Calculated properties

- orthorhombic LaLuCo₂Si₂ (space group Imma), uniaxial [100] strain of -1.2%: PET-OMat-S (machine-learned potential) (remark: doubtful: it relaxed to a cell whose proportions differ from the given one's by over 8%) volume per atom 18.1 Å³/atom
- rhombohedral Sc₂SiSe (space group R-3m): LDA lowest optical-branch frequency at the BZ center (negative for an imaginary mode) 189.2 cm^-1